r²SCAN predicts that a (010)-oriented surface of K$_{4}$HfCS$_{6}$ [Imm2, orthorhombic] (film thickness 5.7 Å) has a surface formation energy of 0.3 J/m^2. RPBE+D3 gives an isolated sheet of tetragonal barium tetrafluorostannate (1-layer slab) an E$_{vac}$ − E$_{CBM}$ of 1.4 eV. PBE+D3(BJ) gives a (110)-oriented surface of CsKSnCl$_{6}$ [F$\bar{4}$3m, cubic] (film thickness 14.9 Å) a computed band gap of 2.6 eV. GGA-PBEsol predicts that a (100)-oriented surface of Ge$_{5}$C [I$\bar{4}$m2, tetragonal] (3.7 Å film with H-terminated surfaces) has a distance between the slab's top and bottom atomic planes, not counting H of 2.826 Å and a minimum interatomic distance excluding H atoms of 1.978 Å.